First-principles data

hexafluoroacetylacetone (enol) adsorbed on TiN(111), with a full layer of O in the places of the next N, and H on one O in three, molecular adsorption, coverage 1.08 nm⁻² by r2SCAN+rVV10 (remark: an idealized termination; a bond of the surface opens) → shortest C_ads–Ti_surf bond distance 2.07 Å, shortest O_ads–Ti_surf bond distance 1.90 Å, minimum H-bond length, surface O-H···O (H···acceptor distance) 1.94 Å, maximum adsorption-induced C–O bond length change 0.156 Å, largest change in C-C bond length on adsorption -0.040 Å, maximum adsorption-induced C–F bond length change 0.034 Å